First-principles data

RPBE//r²SCAN+rVV10 gives the reaction N-SiH2(NEt2)* + N → N-SiH(NEt2)* + NH (hydrogen abstraction by a radical; following N-H* + SiH2(NEt2)2 → N-SiH2(NEt2)* + HNEt2; the grafted Si is bonded to one NH of the surface) on β-Si3N4(0001) with NH2 at 6.0 × 10¹⁴ cm⁻² and NH at 6.0 × 10¹⁴ cm⁻² (1.50 nm² cell) (remark: not checked against measurements) an activation barrier (from the adsorbed state) of 0.08 eV, a transition-state energy (relative to the separated reactants) of 0.16 eV, a reverse barrier (from the adsorbed products) of 0.23 eV and an overall barrier (largest rise from any state to a later one, desorption included) of 0.16 eV.
HSE06 + Boltzmann transport with a constant mean free path gives YCu2Sn2 (P4/nmm, no. 129) (r2SCAN structure) (remark: the same calculation in r2SCAN missed its lab check) an ordinary weak-field Hall coefficient at 295 K (negative if electron-like) (field along a) of 1.70 ×10⁻¹⁰ m³/C, an ordinary weak-field Hall coefficient at 295 K (negative if electron-like) (field along c) of 3.03 ×10⁻¹⁰ m³/C and an ordinary weak-field Hall coefficient at 295 K (negative if electron-like) (averaged over directions) of 2.14 ×10⁻¹⁰ m³/C.
ωB97X-D3(BJ) predicts that gaseous FeI3⁺ (quintet, rearranged, cation of: iron triiodide) has a shortest Fe-I distance of 2.396 Å.
r²SCAN gives an In atom (bonded to 6 O; 3.99 Å from the defect) at an O vacancy (charge +2; the missing O was bonded to 1 In, 1 Ga and 1 Zn; nearest metals Zn at 2.2 Å, In at 2.2 Å, Ga at 2.3 Å, Zn at 3.3 Å and In at 3.4 Å) in amorphous 4:2:3 indium-gallium-zinc oxide (remark: not checked against measurements; a learned potential made the glass; without the cell's charged background, about 0.2 eV higher per unit of positive charge; with the core hole its sign may differ) an initial-state In 1s binding-energy shift (relative to its element's mean in the defect-free film) of -0.44 eV and an initial-state In 1s binding-energy shift (relative to the same atom without the defect) of -0.05 eV.
PBEsol ΔSCF on r²SCAN+rVV10 geometries gives a Br atom (bonded to Hf, and to Al of the surface) of intact adsorbed HfBr4 on a-Al2O3 (7.2 OH/nm²) (coverage 0.90 per nm²) (remark: not checked against measurements; one small patch, and a learned potential made the glass; the surface is metastable, as it has a lower form; a bond of the surface opens) a core-level Br 3d5/2 binding-energy shift (relative to Br bonded to Hf in gaseous HfBr4) of -2.36 eV.
r²SCAN with semicore states gives a Ga atom (bonded to 4 O at 1.81 to 1.89 Å) (the higher in coupling of 2 such) in a-In-Ga-O (cation ratio In:Ga = 3:1) (defect-free, quenched sample 1) (remark: such values missed their lab check; a learned potential made the glass) a quadrupole coupling C_Q of ⁷¹Ga of 21.2 MHz.
rev-vdW-DF2 predicts that Sn_W in WSi2(112) (tetragonal, Si-terminated, site depth 3.1 Å) (remark: metastable, as a structure with a displaced host atom lies lower) has a height of Sn above the clean surface's top atoms of -2.72 Å, a displacement of Sn from the lattice site of 0.43 Å, a distance from Sn to the nearest Si of 2.75 Å, a distance from Sn to the nearest W of 2.96 Å, a Bader charge of Sn of 0.36 e and a largest displacement of a host atom of 1.09 Å.
LAK + defect scattering theory predicts that an aluminum interstitial (Al_i) in copper dialuminide (I4/mcm, no. 140) (having pushed one Cu off its site) (remark: not checked against measurements; less reliable, as a host atom has left its site) has a residual resistivity in the dilute limit (averaged over directions) of 5.64 μΩ cm per at.%.
r²SCAN+rVV10 gives a rearranged OH-bearing amorphous InGaZnO4 surface at an adsorbed HF coverage of 6.9 nm⁻² (1.16 nm² cell) (remark: a rebuilt layer, which a real surface needn't reach; from a provisional projection; one patch of a glass that a learned potential made) a mean ICOHP of the intact back bonds to O before the modification (surface In bonded to 1 F of the added atoms) of -3.98 eV and a mean ICOHP of the intact back bonds to O after the modification (surface In bonded to 1 F of the added atoms) of -3.51 eV.
ωB97M-V//ωB97X-D3(BJ) gives gaseous InCpMe (name: (cyclopentadienyl)(methyl)indium) (remark: not checked against measurements) a vertical ionization energy of 6.61 eV, an adiabatic ionization energy of 5.78 eV, a vertical electron affinity of 1.04 eV, an adiabatic electron affinity (the anion is rearranged) of 1.81 eV and an anion vertical detachment energy (the anion is rearranged) of 2.48 eV.
transition-state theory with Eckart tunneling on CCSD(T)//ωB97X-D3(BJ) predicts that the gas-phase protolysis ZnCl2 + HI → ZnClI + HCl (remark: the same calculation in ωB97M-V missed its lab check on rates; its basis overbinds saddles with such heavy atoms, so the barrier is probably too low) has a log10 of the rate constant in cm³ molecule⁻¹ s⁻¹ (100 °C, high-pressure limit) of -12.7, a log10 of the rate constant in cm³ molecule⁻¹ s⁻¹ (200 °C, high-pressure limit) of -12.6, a log10 of the rate constant in cm³ molecule⁻¹ s⁻¹ (300 °C, high-pressure limit) of -12.4 and a log10 of the rate constant in cm³ molecule⁻¹ s⁻¹ (400 °C, high-pressure limit) of -12.3.
ωB97M-V//r²SCAN+rVV10 gives the etch step (*O)2SiF2 + H2O(g) → (*O)SiF2(OH) + *OH (H2O breaking the Si-O back bond) on α-quartz SiO2(0001) with 9.7 geminal silanols per nm² (1.44 nm² cell) (remark: r2SCAN+rVV10 missed its lab check on barriers) an activation barrier (from the adsorbed state) of 1.49 eV, a transition-state energy (relative to the separated reactants) of 0.80 eV and a reverse barrier of 1.11 eV.
r²SCAN gives O-deficient site (V_O) with added N close to the a-Al2O3/a-InGaZnO4 interface (0.7 Å into the amorphous InGaZnO4 from interface 2) (remark: one site in one model; not checked against measurements) a binding energy (positive if bound) relative to a free N atom (charge +1 before and after) of 5.15 eV and a binding energy (positive if bound) relative to a free N atom (charge 0 before and after) of 5.12 eV.
r²SCAN+rVV10 predicts that a free-standing HfO2 slab (parent phase: tetragonal P42/nmc, orientation: (110), cation layers: 2) (indexed on a 3.6 × 3.6 × 5.2 Å cell, with 2 H2O taken up on each face per 26 Å² cell) (remark: not checked against measurements) has a mean bond length of O bound to 4 cations (at the surface) of 2.22 Å, a mean Bader charge of O bound to 4 cations (at the surface) of -1.32 e, a mean bond length of OH bound to 2 cations (at the surface) of 2.20 Å and a mean Bader charge of OH bound to 2 cations (at the surface) of -0.69 e.
LC-ωPBE predicts that a Si dangling bond (backed by three Si, a centre of the Pb family) near the interface of Si(110) with a SiO2 interlayer beneath HfO2 (0.9 Å into the Si from interface 1, the upper (110) face of Si against SiO2, total charge 0, reaction: Si• + H2 → Si-H + H) (remark: one path at one site in one model; the released atom ends up bonded, not free; the same calculation in HSE06 missed its lab check) has an energy of the initial state relative to the neutral dangling bond alone and H2 in the gas of 0.45 eV, an energy of the transition state relative to the neutral dangling bond alone and H2 in the gas of 1.74 eV, an energy of the final state relative to the neutral dangling bond alone and H2 in the gas of 0.88 eV and a reaction energy from separated reactants to separated products of 1.40 eV.
PBE0-D3(BJ)//ωB97X-D3(BJ) gives SiHClI⁺ formation from gas-phase SiHClBrI (e⁻ + SiHClBrI → SiHClI⁺ + Br + 2e⁻) (remark: not checked against measurements) a thermochemical threshold energy at 0 K of 11.44 eV.